Calculated properties

Formula; Case; Method; Remark; Quadrupole coupling C_Q of ¹⁷O [MHz]
amorphous InGaZnO4 with a low mass density of 4.75 g cm⁻³; O atom (bonded to 4 In at 2.06 to 2.57 Å), melt-quench model no. 3, without defects; r²SCAN with semicore states; "such values missed their lab check; a learned potential made the glass"; 4.52